## Mn$_{5}$TeCl$_{9}$ (P2$_{1}$2$_{1}$2, No. 18)
r²SCAN+rVV10 results
mass density: 3.56 g cm⁻³
E$_{hull}$ (compound itself excluded from the hull): 38 meV atom⁻¹
cohesive energy E$_{c}$: 3.61 eV/atom

## magnesium tantalum oxide (Mg$_{2}$TaO$_{4}$) (Imm2, No. 44), treated as non-magnetic
DFT-r2SCAN results
mass density: 6.17 g cm⁻³
cohesive energy E$_{c}$: 6.16 eV/atom

## strontium yttrium aluminum oxide (Sr$_{2}$YAlO$_{5}$) (P2$_{1}$, No. 4)
DFT-r2SCAN results
mass density: 4.61 g cm⁻³
E$_{hull}$ (compound itself excluded from the hull): 20 meV atom⁻¹
cohesive energy E$_{c}$: 6.19 eV/atom

## NiScSe (Immm)
r²SCAN+rVV10 results
mass density: 5.42 g cm⁻³
E$_{hull}$ (compound itself excluded from the hull): 81 meV atom⁻¹
cohesive energy E$_{c}$: 5.15 eV/atom
density of states at the Fermi level: 0.35 per eV per atom

## molybdenum carbide (Mo$_{7}$C$_{2}$) (Cmc2$_{1}$, No. 36)
DFT-r2SCAN results
mass density: 9.44 g cm⁻³
E$_{hull}$ (compound itself excluded from the hull): 87 meV atom⁻¹
cohesive energy E$_{c}$: 6.07 eV/atom
density of states at the Fermi level: 0.48 per eV per atom

## gadolinium molybdenum oxide (GdMoO$_{5}$) (P2$_{1}$/c, No. 14)
DFT-r2SCAN results
mass density: 5.32 g cm⁻³
E$_{hull}$ (compound itself excluded from the hull): 53 meV atom⁻¹
cohesive energy E$_{c}$: 6.01 eV/atom

## strontium lanthanum aluminum oxide (Sr$_{2}$LaAlO$_{5}$) (P2$_{1}$/m, No. 11), treated as non-magnetic
r²SCAN+U results
mass density: 5.63 g cm⁻³

## InC (Immm)
r²SCAN+rVV10 results
mass density: 5.64 g cm⁻³
E$_{hull}$ (compound itself excluded from the hull): 805 meV atom⁻¹
cohesive energy E$_{c}$: 4.37 eV/atom
density of states at the Fermi level: 0.20 per eV per atom

## TbSn3Bi5 (Pm)
r²SCAN+rVV10 results
mass density: 8.64 g cm⁻³
E$_{hull}$ (compound itself excluded from the hull): 119 meV atom⁻¹
density of states at the Fermi level: 0.20 per eV per atom

## titanium tantalum oxide (TiTaO$_{3}$) (C2, No. 5)
r²SCAN+U results
mass density: 8.18 g cm⁻³
E$_{hull}$ (compound itself excluded from the hull): 199 meV atom⁻¹

## chromium tin telluride (Cr$_{2}$SnTe$_{5}$) (C2/m, No. 12)
r²SCAN+rVV10 results
mass density: 6.50 g cm⁻³
E$_{hull}$ (compound itself excluded from the hull): 53 meV atom⁻¹
cohesive energy E$_{c}$: 3.24 eV/atom
density of states at the Fermi level: 0.41 per eV per atom

## cobalt rhodium fluoride (CoRh$_{2}$F$_{12}$) (R-3, No. 148)
r²SCAN+U+rVV10 results
mass density: 4.46 g cm⁻³
E$_{hull}$ (compound itself excluded from the hull): 14 meV atom⁻¹

## Ba$_{2}$CuNiMn$_{2}$N$_{3}$ (Immm, No. 71)
DFT-r2SCAN results
mass density: 6.10 g cm⁻³
E$_{hull}$ (compound itself excluded from the hull): 236 meV atom⁻¹
cohesive energy E$_{c}$: 4.11 eV/atom
density of states at the Fermi level: 0.35 per eV per atom

## In$_{3}$C$_{5}$F$_{5}$ (P1, No. 1)
r²SCAN+rVV10 results
mass density: 4.49 g cm⁻³
E$_{hull}$ (compound itself excluded from the hull): 29 meV atom⁻¹
cohesive energy E$_{c}$: 5.34 eV/atom
density of states at the Fermi level: 0.00 per eV per atom

## copper chromium fluoride (CuCrF$_{7}$) (C2/m, No. 12)
r²SCAN+U+rVV10 results
mass density: 3.96 g cm⁻³

## cobalt aluminum sulfide (Co$_{2}$Al$_{2}$S$_{5}$) (P1, No. 1)
r²SCAN+rVV10 results
mass density: 3.12 g cm⁻³
E$_{hull}$ (compound itself excluded from the hull): 27 meV atom⁻¹
cohesive energy E$_{c}$: 4.56 eV/atom

## ZrAsSe (Immm, No. 71)
r²SCAN+D4 results
mass density: 6.63 g cm⁻³
E$_{hull}$ (compound itself excluded from the hull): -19 meV atom⁻¹
density of states at the Fermi level: 0.13 per eV per atom

## Na3FeF6 (P21/c)
DFT-r2SCAN results
mass density: 3.22 g cm⁻³
E$_{hull}$ (compound itself excluded from the hull): -30 meV atom⁻¹
cohesive energy E$_{c}$: 4.20 eV/atom

## copper cobalt selenide (CuCoSe$_{2}$) (I-42d, No. 122)
r²SCAN+rVV10 results
mass density: 5.83 g cm⁻³
cohesive energy E$_{c}$: 3.85 eV/atom
density of states at the Fermi level: 0.633 per eV per atom

## Zr$_{4}$Mo$_{3}$Mn$_{5}$ intermetallic (P-6m2, No. 187)
DFT-r2SCAN results
mass density: 7.44 g cm⁻³
E$_{hull}$ (compound itself excluded from the hull): 13 meV atom⁻¹
cohesive energy E$_{c}$: 4.79 eV/atom
density of states at the Fermi level: 0.87 per eV per atom

## orthorhombic WP
r²SCAN+rVV10 results
mass density: 12.35 g cm⁻³
cohesive energy E$_{c}$: 6.38 eV/atom
density of states at the Fermi level: 0.366 per eV per atom
experiment: density = 12.3 g/cm³ (MnP-type)

## iridium tungsten selenide (IrWSe$_{5}$) (P1, No. 1), treated as non-magnetic
r²SCAN+rVV10 results
mass density: 8.38 g cm⁻³
cohesive energy E$_{c}$: 4.62 eV/atom
density of states at the Fermi level: 0.181 per eV per atom

## titanium vanadium nitride (Ti$_{3}$VN$_{4}$) (Cmmm, No. 65)
DFT-r2SCAN results
mass density: 5.54 g cm⁻³
E$_{hull}$ (compound itself excluded from the hull): 10 meV atom⁻¹
cohesive energy E$_{c}$: 6.52 eV/atom
density of states at the Fermi level: 0.32 per eV per atom

## yttrium platinum titanium telluride (YPtTiTe$_{5}$) (C2/m, No. 12)
r²SCAN+rVV10 results
mass density: 7.17 g cm⁻³
E$_{hull}$ (compound itself excluded from the hull): 81 meV atom⁻¹
cohesive energy E$_{c}$: 4.38 eV/atom
density of states at the Fermi level: 0.10 per eV per atom